formula	space group	system	functional	remark	result
reaction N2* → 2 N* on Al-terminated θ-CuAl2(001)	-	-	rev-vdW-DF2	this method missed its lab check; the surface itself rearranges	E_TS − E_IS, with the adsorbed reactant as initial state 0.69 eV
single Mo adatom on the Ru(0001) surface whose outermost layer is one-quarter Ga	-	-	r2SCAN+rVV10	this method missed its lab check on metal adatoms; the slab's magnetism may be an artefact; the added element's arrangement is assumed	energy of adsorption from the free atom (negative for stable adsorption) -4.653 eV
clean Si₀.₇₅Ge₀.₂₅(001)-(2×1) strained to Si (−1.0%)	-	reaction GeH4(g) → GeH3* + H* (dissociative adsorption) at the two atoms of one dimer (bare Ge and bare Ge), 2.36 nm² cell	rev-vdW-DF2//r2SCAN+rVV10	not checked against measurements; one random arrangement of the alloy	energy of adsorption before reaction, with negative values for bound states -0.36 eV; energy change on going from the separated reactants to the product -1.40 eV
monoclinic HfO₂	P2₁/c, No. 14	Pd substitutional on Hf, net spin 1 μB at charge -1 and 0 μB at charge -2, in a metastable form at charge -1	HISS	a lower electronic state was found; such values missed their lab check	emission linewidth at 0 K for electron capture by the -1 charge state 0.55 eV